## MgSnP2O8 in C2/m
MS-B86bl results
remark: doubtful: it includes the strain energy of another functional's geometry
formation enthalpy: -2.13 eV/atom

## TiFe2Cd in P4/mmm
MACE-MPA-0 (machine-learned potential) results
formation enthalpy: 0.14 eV/atom

## CuGaSiSe₄ in Aem2
DFT-PBEsol results
formation enthalpy: -0.40 eV/atom

## Re₃S₄Se₂ in P3m1
r2SCAN-L results
remark: doubtful: it includes the strain energy of another functional's geometry
formation enthalpy: -0.27 eV/atom

## YSeH in P-6m2
SCAN results
formation enthalpy: -1.66 eV/atom

## boron subphosphide in R3̄m
DFT-PBEsol results
formation enthalpy: -0.29 eV/atom
lab value: formation enthalpy = -129.7 kJ/mol (298 K, from white phosphorus; uncertainty up to 25 kcal/mol; assumed Debye temperature used, vapour equilibrium)

## Hf₃Zr₃PtLi in R3
DFT-r2SCAN results
formation enthalpy: -0.10 eV/atom

## Pt₅NiP in P4/mmm
rSCAN results
remark: doubtful: it includes the strain energy of another functional's geometry
formation enthalpy: -0.23 eV/atom

## Ca₂IrGaO₆ in C2/m
DFT-PBEsol results
formation enthalpy: -2.02 eV/atom

## Ba₂SrCu₃In₉ in Fmm2
DFT-HSE06 results
remark: doubtful: it includes the strain energy of another functional's geometry
formation enthalpy: -0.37 eV/atom

## YTaN₂O in P3₂21
DFT-PBEsol results
formation enthalpy: -1.98 eV/atom

## La₂NiLiSn₄ in Amm2
PET-OMat-S (machine-learned potential) results
formation enthalpy: -0.65 eV/atom

## HfZrTaNbSn₂ in Ama2
DFT-HSE06 results
remark: doubtful: it includes the strain energy of another functional's geometry
formation enthalpy: -0.42 eV/atom

## Mn₅Ge₃ in I4/mcm
SevenNet-l3i5 (machine-learned potential) results
formation enthalpy: -0.12 eV/atom

## Zn₂Cd₂SSe₂Te in Amm2
DFT-r2SCAN results
formation enthalpy: -0.71 eV/atom

## In2Ge in Fm-3m
PET-OMat-S (machine-learned potential) results
formation enthalpy: 0.06 eV/atom

## TaCo₂Cu in Fm3̄m
DFT-PBEsol results
formation enthalpy: -0.14 eV/atom

## LaIrGaSi in Cmcm
DFT (LDA) results
formation enthalpy: -0.89 eV/atom

## TiWAs2 in Pmc21
PET-OMat-S (machine-learned potential) results
formation enthalpy: -0.43 eV/atom

## Ta₃MoCo₂Cu₂ in P4mm
DFT-r2SCAN results
formation enthalpy: 0.08 eV/atom

## K₂Zr₂O₅ in C2/m
DFT-PBEsol results
formation enthalpy: -2.82 eV/atom

## Cr₃Zn in Cmmm
RPA@r2SCAN results
formation enthalpy: 0.08 eV/atom

## Mg₄Au₃Al in R3̄m
SevenNet-l3i5 (machine-learned potential) results
formation enthalpy: -0.47 eV/atom

## MoFeCo₄Al₂ in R3̄m
DFT-r2SCAN results
formation enthalpy: -0.33 eV/atom

## Ni5PbAs in P4/mmm
RPA@r2SCAN results
formation enthalpy: -0.04 eV/atom

## CsKH₂Cl₄ in I422
SCAN results
formation enthalpy: -1.45 eV/atom

## diaboleite (H₄Pb₂CuO₄Cl₂)
SCAN results
remark: doubtful: it includes the strain energy of another functional's geometry
formation enthalpy: -1.18 eV/atom

## VHf2Pt2S10 in P-3m1
r2SCAN+rVV10 results
remark: doubtful: it includes the strain energy of another functional's geometry
formation enthalpy: -1.15 eV/atom

## SbTiO₃ in R3m
DFT-r2SCAN results
formation enthalpy: -2.22 eV/atom

## CrFeB₄ in P6/mmm
MS-PBEl results
remark: doubtful
formation enthalpy: -0.17 eV/atom

## CuYS₂ in P4̄m2
RPA@r2SCAN results
formation enthalpy: -1.46 eV/atom

## EuCd₂ in Imma
N12 results
remark: doubtful: it includes the strain energy of another functional's geometry
formation enthalpy: -0.27 eV/atom